DFT results

the aqueous cleavage of the Si-O bond of Si(OSi(OH)3)F2-OSi(OH)3 (a cluster model of SiO2) by water (helped by H3PO4), 3 further explicit waters, etchant at 1 mol/L, associative path; ωB97M-V/SMD//B3LYP-D4 (remark: this method missed its lab check); E_elec(RC) rel. to isolated reactants: -71.4 kJ mol⁻¹; Eel(TS1, Si-O formation) − Eel(separated reactants): -40.0 kJ mol⁻¹; ΔEel (separated reactants → INT1 adduct): -49.2 kJ mol⁻¹; relative electronic energy of TS2 (H transfer, separated reactants as zero): -22.3 kJ mol⁻¹; INT2 (adduct) electronic energy relative to infinitely separated reactants: -24.4 kJ mol⁻¹; electronic energy of the hydrogen-transfer transition state (TS3) referenced to the infinitely separated reactants: -21.1 kJ mol⁻¹
scission of the B–O bond in the borosilicate glass model cluster B(OH)F-OSi(OH)₃ by aqueous H₂F₃⁻, 1 M etchant, 3 more waters treated explicitly, associative channel; ωB97M-V/SMD//B3LYP-D4 (remark: this method missed its lab check); E_elec(RC) rel. to isolated reactants: -62.2 kJ mol⁻¹; TS1 electronic energy relative to infinitely separated reactants (B-F bond forming, 2 H transfers): -45.8 kJ mol⁻¹; adduct-intermediate electronic energy measured from the reactants at infinite separation: -105.9 kJ mol⁻¹; relative electronic energy of the product complex (separated reactants set to zero): -99.9 kJ mol⁻¹
Si(CF₃)(OH)₂-OSiH₃ cluster (modelling a low-k film or a silane monolayer) undergoing Si-O bond cleavage by HF₂⁻ in water, 1 M etchant, 3 more waters treated explicitly, associative channel; ωB97M-V/SMD//B3LYP-D4 (remark: this method missed its lab check); E_elec(RC) rel. to isolated reactants: -61.7 kJ mol⁻¹; Eel(TS1, Si-F formation) − Eel(separated reactants): -61.1 kJ mol⁻¹; ΔEel (separated reactants → INT1 adduct): -92.1 kJ mol⁻¹; INT2 (adduct) electronic energy relative to infinitely separated reactants: -68.6 kJ mol⁻¹; electronic energy ΔE of the third TS (rupture of the Si–O bond) measured from the isolated reactants: -57.4 kJ mol⁻¹; relative electronic energy of the product complex (separated reactants set to zero): -108.4 kJ mol⁻¹
aqueous-phase oxidation of InCl₂(H₂O)-NH₂ (a model cluster for InN) with Br₂ at the In-N bond, 3 extra explicit H2O, [etchant] = 1 M, multistep oxidation pathway; ωB97M-V/SMD//B3LYP-D4 (remark: this method missed its lab check; includes the metal's uptake of water; the metal may hold too few waters); E_elec(RC) rel. to isolated reactants: -61.4 kJ mol⁻¹; electronic energy of the first intermediate relative to the separated reactants (with the bond whole and no new group other than water on the metal): -83.6 kJ/mol; electronic energy of the second intermediate relative to the separated reactants (with the bond whole and no new group other than water on the metal after the oxidant has split): -100.2 kJ/mol; ΔE‡_elec (separated reactants → TS3, In–Br bond formation): -78.0 kJ mol⁻¹; electronic energy of the third intermediate relative to the separated reactants (with the bond whole and a new group other than water on the metal after the oxidant has split): -112.1 kJ/mol; Eel(TS4, In–N cleavage) − Eel(separated reactants): -78.9 kJ mol⁻¹
Si–Si bond oxidation by H₂SO₅ in water at a SiH(OH)-Si edge site of the H-capped Si10 cage cluster modeling Si(100), 3 additional explicit water molecules, 1 M preassociated etchant, stepwise oxidation; ωB97M-V/SMD//B3LYP-D4 (remark: this method missed its lab check); E_elec(RC) rel. to isolated reactants: -40.3 kJ mol⁻¹; TS1 electronic energy relative to infinitely separated reactants (Si-O bond forming, 2 H transfers): 42.9 kJ mol⁻¹; adduct-intermediate electronic energy measured from the reactants at infinite separation: 35.1 kJ mol⁻¹; ΔEel of the second saddle point vs. separated reactants, Si-O forms, Si-Si breaks, O-O breaks and H transfer: 44.3 kJ mol⁻¹; relative electronic energy of the product complex (separated reactants set to zero): -552.4 kJ mol⁻¹
the aqueous cleavage of the Si-O bond of SiF3-OSiH3 (a cluster model of SiO2) by OH⁻, 6 further explicit waters, etchant at 1 mol/L, associative path; ωB97M-V/SMD//B3LYP-D4 (remark: this method missed its lab check); E_elec(RC) rel. to isolated reactants: -30.1 kJ mol⁻¹; ΔEel (separated reactants → INT1 adduct): -151.6 kJ mol⁻¹; relative electronic energy of TS2 (Si–O bond forming, separated reactants = 0): -122.2 kJ mol⁻¹; INT2 (adduct) electronic energy relative to infinitely separated reactants: -136.3 kJ mol⁻¹; ΔE(TS3) vs. separated reactants (2 H transfers): -95.9 kJ mol⁻¹; electronic energy of the adduct (third intermediate) referenced to the infinitely separated reactants: -102.5 kJ mol⁻¹
aqueous Hf–N bond cleavage by HF and H₃O⁺ in the HfF₃-NH₂ cluster model of an oxidized hafnium nitride surface, 3 extra explicit H2O, [preassociated etchant] = 1 M, via initial coordination of the entering group to the metal; ωB97M-V/SMD//B3LYP-D4 (remark: this method missed its lab check; includes the metal's uptake of water; the metal may hold too few waters); E_elec(RC) rel. to isolated reactants: -261.1 kJ mol⁻¹; electronic energy of TS1 (Hf–F bond formation and H transfer) relative to the separated reactants: -239.8 kJ mol⁻¹; Eel(intermediate) − Eel(separated reactants) with the bond intact and a new non-H2O ligand on the metal: -272.4 kJ mol⁻¹; electronic energy of TS2 (Hf–N bond cleavage and 2 H transfers) relative to separated reactants: -220.9 kJ mol⁻¹; relative electronic energy of the product complex (separated reactants set to zero): -320.3 kJ mol⁻¹
Zn(OH)(H₂O)₂–SeH + H₃O⁺(aq) (Zn–Se acid hydrolysis, ZnSe cluster model), explicit solvation by 3 extra waters, 1 molar etchant, hydrolytic mechanism; ωB97M-V/SMD//B3LYP-D4 (remark: this method missed its lab check; includes the metal's uptake of water; the metal may hold too few waters); E_elec(RC) rel. to isolated reactants: -125.8 kJ mol⁻¹; TS electronic energy relative to free reactants (Zn-Se bond breaking): -78.7 kJ mol⁻¹; relative electronic energy of the product complex (separated reactants set to zero): -91.3 kJ mol⁻¹
oxidation of the Si-Ge bond in the SiGe cluster model Si(GeH₃)(SiH₃)(OH)-GeH₃ by aqueous peracetic acid, 3 extra explicit H2O, [etchant] = 1 M, multistep oxidation pathway; ωB97M-V/SMD//B3LYP-D4 (remark: this method missed its lab check); E_elec(RC) rel. to isolated reactants: -41.7 kJ mol⁻¹; TS1 electronic energy relative to infinitely separated reactants (Si-O bond forming, 2 H transfers): 16.8 kJ mol⁻¹; adduct-intermediate electronic energy measured from the reactants at infinite separation: 8.8 kJ mol⁻¹; second-TS electronic energy referenced to the separated reactants, Ge-O forms, Si-Ge breaks and O-O breaks: 23.8 kJ mol⁻¹
Ge-O bond scission of GeF₃-OSi(OH)₃ by water in aqueous solution, as a cluster model of Ge silicate, pure water, 3 explicit water molecules added, via the associative pathway; ωB97M-V/SMD//B3LYP-D4 (remark: this method missed its lab check); E_elec(RC) rel. to isolated reactants: -49.2 kJ mol⁻¹; Eel(TS1, Ge-O formation) − Eel(separated reactants): -45.3 kJ mol⁻¹; ΔEel (separated reactants → INT1 adduct): -98.0 kJ mol⁻¹; relative electronic energy of TS2 (Ge–O bond forming, separated reactants = 0): -81.2 kJ mol⁻¹; INT2 (adduct) electronic energy relative to infinitely separated reactants: -127.1 kJ mol⁻¹; ΔE(TS3) vs. separated reactants (2 H transfers): -85.0 kJ mol⁻¹
hydrolytic cleavage of the silicon–germanium bond of the SiGe model compound SiH(GeH₃)₂-GeH₃ facilitated by aqueous H₃PO₄, 1 M etchant, +3 explicit H2O, direct reaction, no adduct formed; ωB97M-V/SMD//B3LYP-D4 (remark: this method missed its lab check); E_elec(RC) rel. to isolated reactants: -30.0 kJ mol⁻¹; electronic energy of the first transition state relative to the separated reactants (Si-O forms, Si-Ge breaks and 2 H transfers): 81.7 kJ/mol; electronic energy of the reaction intermediate (bond broken, new group bound to the centre) relative to the isolated reactants: 68.1 kJ mol⁻¹; electronic energy change from the isolated reactants to transition state 2 (3 transfers of hydrogen): 87.4 kJ mol⁻¹; relative electronic energy of the product complex (separated reactants set to zero): -59.7 kJ mol⁻¹
wet-etch step in which aqueous OH⁻ and N(CH₃)₄⁺ together break the Ge-Si bond of the SiGe model GeH(SiH₃)(OH)-SiH₃, with 3 extra waters treated explicitly, 1 mol L⁻¹ preassembled etchant, direct pathway involving no adduct; ωB97M-V/SMD//B3LYP-D4 (remark: this method missed its lab check); E_elec(RC) rel. to isolated reactants: -55.5 kJ mol⁻¹; E(TS1) − E(separated reactants), Ge–O made and Ge–Si broken: 18.1 kJ mol⁻¹; electronic energy of the reaction intermediate (bond broken, new group bound to the centre) relative to the isolated reactants: 6.8 kJ mol⁻¹; relative electronic energy of TS2 (H transfer, separated reactants as zero): 30.4 kJ mol⁻¹; relative electronic energy of the product complex (separated reactants set to zero): -64.7 kJ mol⁻¹
aqueous-phase oxidation of SiF-Si at its Si-Si bond (corner site, H-passivated Si10 cluster, (111) model) by H₂O₂ with HCl, 3 additional explicit water molecules, 1 M preassociated etchant, stepwise oxidation; ωB97M-V/SMD//B3LYP-D4 (remark: this method missed its lab check); E_elec(RC) rel. to isolated reactants: -27.1 kJ mol⁻¹; electronic energy of TS1 (Si–O bond formation and H transfer) relative to the separated reactants: 30.2 kJ mol⁻¹; adduct-intermediate electronic energy measured from the reactants at infinite separation: 29.2 kJ mol⁻¹; ΔEel of the second saddle point vs. separated reactants, Si-O forms, Si-Si breaks, O-O breaks and H transfer: 47.1 kJ mol⁻¹; relative electronic energy of the product complex (separated reactants set to zero): -534.9 kJ mol⁻¹
Si–Ge bond cleavage in Si(OH)₃-Ge(SiH₃)₃ (a cluster model of SiGe) by HF in aqueous solution, 1 M etchant, 3 more waters treated explicitly, associative channel; ωB97M-V/SMD//B3LYP-D4 (remark: this method missed its lab check); E_elec(RC) rel. to isolated reactants: -45.8 kJ mol⁻¹; Eel(TS1, Si-F formation) − Eel(separated reactants): -12.2 kJ mol⁻¹; ΔEel (separated reactants → INT1 adduct): -34.6 kJ mol⁻¹; ΔE_elec of the Si–Ge bond-breaking transition state TS2 vs. separated reactants: -21.8 kJ mol⁻¹; relative electronic energy of the second intermediate (bond cleaved, new group at the center, separated reactants set to zero): -47.9 kJ mol⁻¹; electronic energy of the hydrogen-transfer transition state (TS3) referenced to the infinitely separated reactants: -35.2 kJ mol⁻¹
breaking of the In-N bond in a cluster model of InN, InF₂(H₂O)-NHIn(OH)₂(H₂O), by HF with H₃O⁺ participation in the aqueous phase, 3 extra explicit H2O, [preassociated etchant] = 1 M, via initial coordination of the entering group to the metal; ωB97M-V/SMD//B3LYP-D4 (remark: this method missed its lab check; includes the metal's uptake of water; the metal may hold too few waters; forms with a further bridge, which can be much lower, were left out); E_elec(RC) rel. to isolated reactants: -211.3 kJ mol⁻¹; Eel(TS1, In-F formation) − Eel(separated reactants): -193.5 kJ mol⁻¹; Eel(intermediate) − Eel(separated reactants) with the bond intact and a new non-H2O ligand on the metal: -230.0 kJ mol⁻¹; electronic energy of TS2 (In–N bond cleavage and 2 H transfers) relative to separated reactants: -150.0 kJ mol⁻¹; relative electronic energy of the product complex (separated reactants set to zero): -230.0 kJ mol⁻¹
breaking of the Si-N bond by OH⁻(aq) in SiN_x modeled as the cluster SiF₃-N(SiH₃)₂, 1 M etchant, 4 more waters treated explicitly, associative channel; ωB97M-V/SMD//B3LYP-D4 (remark: this method missed its lab check); E_elec(RC) rel. to isolated reactants: -27.3 kJ mol⁻¹; electronic energy change from the isolated reactants to transition state 2 (2 transfers of hydrogen): -61.1 kJ mol⁻¹; INT2 (adduct) electronic energy relative to infinitely separated reactants: -160.2 kJ mol⁻¹; relative electronic energy of the third saddle point, Si-N bond breaking and 2 H transfers, referenced to the infinitely separated reactants: -64.9 kJ mol⁻¹; relative electronic energy of the product complex (separated reactants set to zero): -176.0 kJ mol⁻¹
HOAc-aided hydrolytic cleavage of Si-O in Si(OSiH₃)₃-OH in water, Si(OSiH₃)₃-OH being a cluster model of SiO₂, 1 M etchant, 3 more waters treated explicitly, associative channel; ωB97M-V/SMD//B3LYP-D4 (remark: this method missed its lab check); E_elec(RC) rel. to isolated reactants: -48.5 kJ mol⁻¹; Eel(TS1, Si-O formation) − Eel(separated reactants): -12.3 kJ mol⁻¹; adduct-intermediate electronic energy measured from the reactants at infinite separation: -17.2 kJ mol⁻¹; electronic energy of TS2 (Si–O bond cleavage and 2 H transfers) relative to separated reactants: 16.4 kJ mol⁻¹; relative electronic energy of the product complex (separated reactants set to zero): -47.1 kJ mol⁻¹
water-induced Al–N bond scission in aqueous AlF₂(H₂O)-NHAl(OH)₂(H₂O) (a molecular model of AlN), microsolvated by 3 additional waters, hydrolysis in pure water; ωB97M-V/SMD//B3LYP-D4 (remark: this method missed its lab check; includes the metal's uptake of water; the metal may hold too few waters; forms with a further bridge, which can be much lower, were left out); E_elec(RC) rel. to isolated reactants: -93.4 kJ mol⁻¹; TS electronic energy relative to free reactants (Al-N bond breaking): -17.4 kJ mol⁻¹; relative electronic energy of the product complex (separated reactants set to zero): -131.0 kJ mol⁻¹
aqueous H₂O₂ oxidation of Si(OH)₂F-CH₂SiH₃ at its Si-C bond (cluster model of SiC or SiCO), 3 extra explicit H2O, [etchant] = 1 M, multistep oxidation pathway; ωB97M-V/SMD//B3LYP-D4 (remark: this method missed its lab check); E_elec(RC) rel. to isolated reactants: -42.6 kJ mol⁻¹; electronic energy of TS1 (Si–O bond formation and H transfer) relative to the separated reactants: 2.7 kJ mol⁻¹; adduct-intermediate electronic energy measured from the reactants at infinite separation: -2.9 kJ mol⁻¹; relative electronic energy of the product complex (separated reactants set to zero): -355.3 kJ mol⁻¹
the aqueous cleavage of the Si-O bond of Si(OSiH3)2(OH)-OH (a cluster model of SiO2) by HF2⁻ with NH4⁺, 3 further explicit waters, etchant at 1 mol/L, its parts already together, associative path; ωB97M-V/SMD//B3LYP-D4 (remark: this method missed its lab check); E_elec(RC) rel. to isolated reactants: -50.8 kJ mol⁻¹; Eel(TS1, Si-F formation) − Eel(separated reactants): -25.7 kJ mol⁻¹; ΔEel (separated reactants → INT1 adduct): -41.2 kJ mol⁻¹; relative electronic energy of TS2 (H transfer, separated reactants as zero): -7.0 kJ mol⁻¹; INT2 (adduct) electronic energy relative to infinitely separated reactants: -46.1 kJ mol⁻¹; electronic energy of the adduct (third intermediate) referenced to the infinitely separated reactants: -51.6 kJ mol⁻¹
Si-O bond breaking by OH⁻(aq) in SiO₂ modeled as a Si(OH)F₂-OSiH₃ cluster, 1 M etchant, 2 more waters treated explicitly, associative channel; ωB97M-V/SMD//B3LYP-D4 (remark: this method missed its lab check); E_elec(RC) rel. to isolated reactants: -109.9 kJ mol⁻¹; TS1 electronic energy relative to infinitely separated reactants (Si-O bond forming, 2 H transfers): -56.4 kJ mol⁻¹; adduct-intermediate electronic energy measured from the reactants at infinite separation: -144.3 kJ mol⁻¹; ΔE_elec of the Si–O bond-breaking transition state TS2 vs. separated reactants: -80.6 kJ mol⁻¹; relative electronic energy of the product complex (separated reactants set to zero): -136.3 kJ mol⁻¹
aqueous cleavage of the Si-H bond of Si(CH3)3-H (a cluster model of hydrogen-rich SiC or SiCO) by F⁻, 1 M etchant, 3 more waters treated explicitly, associative channel; ωB97M-V/SMD//B3LYP-D4 (remark: this method missed its lab check); E_elec(RC) rel. to isolated reactants: -24.1 kJ mol⁻¹; Eel(TS1, Si-F formation) − Eel(separated reactants): 37.8 kJ mol⁻¹; ΔEel (separated reactants → INT1 adduct): 33.5 kJ mol⁻¹; ΔE_elec of the Si–H bond-breaking transition state TS2 vs. separated reactants: 52.9 kJ mol⁻¹; relative electronic energy of the second intermediate (bond cleaved, new group at the center, separated reactants set to zero): 33.5 kJ mol⁻¹; electronic energy of the hydrogen-transfer transition state (TS3) referenced to the infinitely separated reactants: 50.8 kJ mol⁻¹
aqueous cleavage of the Si-N bond of SiCl(OH)2-NHSiH3 (a cluster model of nitride with leftover Cl) by HF2⁻, 1 M etchant, 3 more waters treated explicitly, associative channel; ωB97M-V/SMD//B3LYP-D4 (remark: this method missed its lab check); E_elec(RC) rel. to isolated reactants: -56.2 kJ mol⁻¹; Eel(TS1, Si-F formation) − Eel(separated reactants): -5.2 kJ mol⁻¹; adduct-intermediate electronic energy measured from the reactants at infinite separation: -83.1 kJ mol⁻¹; ΔE_elec of the Si–N bond-breaking transition state TS2 vs. separated reactants: -73.8 kJ mol⁻¹; relative electronic energy of the product complex (separated reactants set to zero): -128.2 kJ mol⁻¹
Si-N bond breaking in silicon nitride (modeled by the cluster Si(NH₂)(OH)₂-N(SiH₃)₂) by an aqueous etchant of HF plus HCl, extra explicit H2O: 3, etchant: 1 mol/L, preassociated, mechanism: associative; ωB97M-V/SMD//B3LYP-D4 (remark: this method missed its lab check); E_elec(RC) rel. to isolated reactants: -103.8 kJ mol⁻¹; Eel(TS1, Si-F formation) − Eel(separated reactants): -83.0 kJ mol⁻¹; ΔEel (separated reactants → INT1 adduct): -131.1 kJ mol⁻¹; relative electronic energy of TS2 (H transfer, separated reactants as zero): -103.5 kJ mol⁻¹; INT2 (adduct) electronic energy relative to infinitely separated reactants: -143.0 kJ mol⁻¹; electronic energy ΔE of the third TS (rupture of the Si–N bond) measured from the isolated reactants: -124.9 kJ mol⁻¹